Calculated properties

r²SCAN gives Fe4RuIrAl6 [#139] (remark: doubtful: the cell and its end members may not have kept one structure) a ΔE_mix vs. P4/mmm Fe2IrAl3 and P4/mmm Fe2RuAl3 of -18.73 meV per atom.